First-principles data

Calculations on interstitial Cl in Dy2O3 (Ia-3) with DFT-HSE06 (remark: the guest may have taken a host atom's site) yield a distance from the Cl atom to its nearest neighbour, Dy (charge 0) of 2.46 Å and a distance from the Cl atom to its nearest neighbour, Dy (charge -1) of 2.44 Å. With DFT-r2SCAN, we obtain for an O atom (neighbours Zn at 2.00 Å (which has 4 O), Zn at 2.15 Å (3 O), In at 2.15 Å (5 O), In at 2.25 Å (5 O); 2.05 Å from the defect) at an O vacancy holding one H (charge -1; as H on metal; the missing O was bonded to 2 In and 1 Zn; nearest metals In at 2.0 Å, In at 2.1 Å, Zn at 2.7 Å, Zn at 3.5 Å and In at 3.6 Å) in amorphous InGaZnO4 of low density (5.53 g/cm³) (remark: not checked against measurements; a learned potential made the glass; it may ionize in a larger cell; metals trap two of the electrons, and in HSE06 such forms are almost never as stable as charge +1; without the cell's charged background, about 0.2 eV higher per unit of positive charge; with the core hole its sign may differ) an initial-state O 1s binding-energy shift (relative to its element's mean in the defect-free film) of -0.38 eV and an initial-state O 1s binding-energy shift (relative to the same atom without the defect) of -0.46 eV. Calculations on the gas-phase dissociative electron attachment e⁻ + CH2=C=CH2 → CH2C≡CH⁻ + H (parent molecule: allene) with PBE0-D3(BJ)//ωB97X-D3(BJ) (remark: not checked against measurements) yield a thermochemical threshold energy at 0 K of 2.92 eV. With ωB97M-V//ωB97X-D3(BJ), we obtain for dissociative electron capture by gaseous RuF2 to give RuF⁻ and atomic fluorine (remark: not checked against measurements) a thermochemical threshold energy at 0 K of 3.91 eV. Calculations on an O atom (bonded to 2 In and 1 Zn at 1.93 to 2.11 Å) in amorphous ternary oxide containing indium and zinc in a mole ratio of 1 to 1 (quenched sample no. 3, free of defects) with r2SCAN with semicore states (remark: such values missed their lab check; a learned potential made the glass) yield a quadrupole coupling C_Q of ¹⁷O of 4.27 MHz. With ωB97M-V//ωB97X-D3(BJ), we obtain for the CBr + F⁻ channel of DEA to gaseous CFBr (remark: not checked against measurements) a thermochemical threshold energy at 0 K of 1.74 eV. With DFT-r2SCAN, we obtain for O diffusion along the coincidence interface of Rh(111) with Ta-terminated WC-type TaN(0001) (matched at 16:13 surface cells, rotated by 13.9°, TaN strained by 1.5% and 1.5%) (remark: this method missed its lab check; an idealized interface) a segregation energy from its most stable site in bulk Rh (negative if bound) of -3.69 eV. Calculations on Al0.67Sc0.33N in the flat-layer P6_3/mmc-type hexagonal structure (planarity imposed), cation sites 18.8% occupied by Ti and 6.25% vacant for charge neutrality (no applied stress, one SQS realization with cell contents Al20Sc16Ti9N48) with r2SCAN+rVV10 yield an effective coordination number of N of 4.2 and a mean bond length of N of 2.016 Å. With transition-state theory on optB88-vdW//r2SCAN+rVV10, we obtain for the reaction Ru(dmbd)(CO)3 → Ru(dmbd)(CO)3* (between the inhibitors; Ru(dmbd)(CO)3 = tricarbonyl(2,3-dimethylbutadiene)ruthenium) at a full inhibitor layer of acetylacetone (enol) (bound by Hacac → C5H7O2* + ½ H2; 2.5 per nm²), less one molecule per cell, on bare Ru(0001) (1.57 nm² cell, gas at 10 Pa) (remark: not checked against measurements; from a constrained structure, not a true saddle; other bonds change too; the top may be a constrained point on the way into the layer; with estimated vibrations) a log10 of the net rate per site in s⁻¹, ignoring competing reactions (150 °C) of 1.6, a log10 of the net rate per site in s⁻¹, ignoring competing reactions (250 °C) of 0.8 and a log10 of the net rate per site in s⁻¹, ignoring competing reactions (350 °C) of 0.3. Calculations on the gas-phase dissociative electron attachment e⁻ + SiH2(OiPr) → SiH2⁻ + OiPr with B2GP-PLYP-D3(BJ)//ωB97X-D3(BJ) (remark: not checked against measurements) yield a thermochemical threshold energy at 0 K of 2.86 eV. With r2SCAN+rVV10, we obtain for clean Si-Co-Si trilayer-terminated CoSi2(111) with adsorbed BCl3 (molecularly adsorbed at 0.91 per nm²) (remark: at best metastable, as a reacted form is lower in r2SCAN+rVV10) a net Bader charge on the adsorbate of -0.91 e and a work function change on adsorption of -0.45 eV. Calculations on polar orthorhombic (Pca21) ZrO2 with Ba on 3.12% of the cation sites and compensating vacancies on 1.56% of the O sites ((001) film at +1% biaxial strain, one quasi-random Zr31BaO63 cell, uniform polarization reversal with oxygen crossing the cation planes, through Pbcm) with DFT (LDA) (remark: the same calculation in r2SCAN+rVV10 missed its lab check; real films switch at far lower fields) yield an intrinsic coercive field from the path's steepest slope (forward) of 14.8 MV/cm and an intrinsic coercive field from the path's steepest slope (backward) of 14.7 MV/cm. With DFT-r2SCAN, we obtain for Ti substituting for Si at the coincidence interface of C54 TiSi2(001) with bcc Ta(110) (one antisite atom per 1.18 nm², matched at 6:15 surface cells, rotated by 10.7°, Ta strained by 1.6% and 0.2%, with a the shortest axis and c the longest) (remark: this method missed its lab check; an idealized interface, with no sites tried inside the Ta; the conductor would break within itself first) a Rice-Wang change in the work of separation per antisite atom (negative if embrittling) (antisite atom on the TiSi2 fracture surface) of 0.04 eV and a change in the work of separation per area (antisite atom on the TiSi2 fracture surface) of 0.01 J/m². With DFT-r2SCAN, we obtain for the (O(P) + v(Ga)) complex in zinc-blende gallium phosphide (most stable geometry for each charge state) (remark: not checked against measurements) a relaxation volume (charge -2, Fermi level at the valence band top) of -24.4 Å³, a relaxation volume (charge -2, Fermi level at the conduction band bottom) of -18.3 Å³, a slope of the formation energy with tensile biaxial strain in the (001) plane (charge -2, Fermi level at the valence band top) of 154 meV/%, a slope of the formation energy with tensile strain under uniaxial stress along [110] (charge -2, Fermi level at the valence band top, minimum over orientations) of 50 meV/% and a slope of the formation energy with tensile strain under uniaxial stress along [110] (charge -2, Fermi level at the valence band top, maximum over orientations) of 100 meV/%. With ωB97M-V/SMD//B3LYP-D4, we obtain for the aqueous cleavage of the Si-O bond of Si(C3H7)(OH)2-OSiH3 (a cluster model of a low-k film or a silane's monolayer) by HF (with 3 extra explicit water molecules and 1 M etchant, via an associative route) (remark: this method missed its lab check) an electronic energy of the product complex relative to the separated reactants of -49.9 kJ/mol. Calculations on the gas-phase reaction AlCl2(NHEt) → AlCl2(NH2) + C2H4 with ωB97M(2)//PBE0-D3(BJ) (remark: not checked against measurements) yield a reaction enthalpy at 298 K of 65.8 kJ/mol. Calculations on the reaction Ti(CH3)(NH2)Cl3* + H* → Ti(NH2)Cl3* + CH4* on N/Ti-terminated TiN(100) with RPBE//rev-vdW-DF2 (remark: this method puts whole depositions too far uphill) yield a reaction energy (each species adsorbed separately) of -1.55 eV. Calculations on the reaction of the OH⁻ anion with Si(OH)3–OSi(OH)3 (model compound for SiO2) that cleaves the Si–O linkage in water (with 6 extra explicit water molecules and 1 M etchant, via an associative route) with LC-ωPBE-D3(BJ)/SMD//B3LYP-D4 (remark: this method missed its lab check; in ωB97M-V/SMD it lies below a neighboring minimum, so is no barrier from that side) yield a Gibbs energy of the second transition state relative to the separated reactants (2 H transfers, 25 °C) of 17.1 kJ/mol. Calculations on Si on Ta's site in amorphous Ta50C25N25 (mean over sites) with RPBE on r2SCAN geometries (remark: not checked against measurements; a learned potential made the glass; some hops don't start from their lowest state; sites were chosen for an easy hop of the host's atom) yield a barrier to hop into a neighbouring Ta vacancy of 0.29 eV. Calculations on the reaction OH* + BuSH → SBu* + H2O (BuSH = butanethiol) on disordered RuO2/Ru(0001) with 3.8 OH nm⁻², a stand-in for ruthenium's native oxide (lateral cell area 1.57 nm², under 10 Pa of gas) with transition-state theory on rev-vdW-DF2//r2SCAN+rVV10 (remark: this method missed its lab check on sticking probabilities; its electronic state is in doubt; one patch of a glass that a learned potential made; other bonds change too) yield a log10 of the net rate per site in s⁻¹, ignoring competing reactions (150 °C) of 3.1, a log10 of the net rate per site in s⁻¹, ignoring competing reactions (250 °C) of 3.7, a log10 of the net rate per site in s⁻¹, ignoring competing reactions (350 °C) of 3.0 and a log10 of the net rate per site in s⁻¹, ignoring competing reactions (450 °C) of 2.4. Calculations on B_Ni in NiAl(110) (Al/Ni-terminated, site depth 4.2 Å) with BEEF-vdW on rescaled rev-vdW-DF2 geometries (remark: the same calculation in rev-vdW-DF2 missed its lab check on pure metals) yield a substitution energy (B taken from gaseous BH3 minus 3/2 H2, Ni returned to ferromagnetic solid Ni) of 1.92 eV. With PBE0-D3(BJ)/SMD//B3LYP-D4, we obtain for the aqueous reaction HF + C6H15FSi4 (SMILES F[Si]12C[SiH]3C[SiH](C[SiH](C3)C1)C2) → C6H16F2Si4 (SMILES C[SiH]1C[SiH]2C[SiH](C1)C[Si](F)(F)C2) (solutes in molecular (undissociated) form, 1 M in pure water, implicit solvation only) (remark: checked against only a few measurements; the continuum hydrates HF too weakly) a Gibbs energy of reaction at 25 °C of -88.4 kJ/mol. Calculations on HfCl4 on the bare (110) surface of rutile TiO2 (molecularly adsorbed at 0.87 per nm²) with HSE06-D3//r2SCAN+rVV10 (remark: not checked against measurements; depends on the slab's thickness; at best metastable, as a reacted form is lower in r2SCAN+rVV10) yield an adsorption energy (negative if bound) of -2.52 eV. With scalar-relativistic r2SCAN, we obtain for a pair of neutral Si and Cu atoms in vacuum (spin-polarized (unrestricted), lowest state found) a net number of unpaired spins (1.1 Å apart) of 3, a net number of unpaired spins (1.2 Å apart) of 3, a net number of unpaired spins (1.3 Å apart) of 3, a net number of unpaired spins (1.4 Å apart) of 3, a net number of unpaired spins (1.5 Å apart) of 1 and a net number of unpaired spins (1.6 Å apart) of 1.